Simulation summary

compound; system; theory; remark; ΔEa,app (covered − clean), with gas-phase reference states [eV]
reaction Rh(acac)(cod)* → Rh(CH3C(O)CHC(CH2)O)(cod)* + H* on Rh(211) precovered with 11.2 H per nm²; 1.78 nm² cell, acac: acetylacetonate, cod: 1,5-cyclooctadiene; optB88-vdW//rev-vdW-DF2; "the same calculation in rev-vdW-DF2 missed its lab check on clean surfaces' barriers; the clean surface was searched harder than the layer; it binds differently on the clean surface"; 1.32
the reaction BH3* + F* → BH2* + HF* on Ru(0001) precovered with 11.8 F per nm²; 1.02 nm² cell; rev-vdW-DF2; "this method missed its lab check on clean surfaces' barriers; only an estimate, as no saddle converged; it binds differently on the clean surface"; 2.97
CH3CH2OH* → CH3CHOH* + H* on acac-precovered Mo(110) (2.3 acac/nm²); 1.75 nm² cell, acac: acetylacetonate; RPBE//rev-vdW-DF2; "the layer has a lower arrangement that the search missed; the clean surface's cell may differ in width"; 0.84